TaWO4 in Cmmm | DFT-PBE | density of states within about 0.4 eV of the Fermi level 0.442 states/eV per atom
Pt2Pd2GeSi in Cm, Ni_Si center (next to 4 Pd and 4 Pt), 1 of 6 replaced | DFT (r2SCAN) (remark: doubtful: it includes the strain energy of another functional's geometry) | substitution energy 2.31 eV
Na2Cd3S4 in P-43m, Pt_Na center (site 2 of 2), 1 of 8 replaced | DFT-PBE (remark: doubtful: it includes the strain energy of another functional's geometry) | substitution energy 3.78 eV
SrMgSe2(110) in P4/mmm, 14.8 Å thick layer | HSE06@PBE | calculated band gap 1.84 eV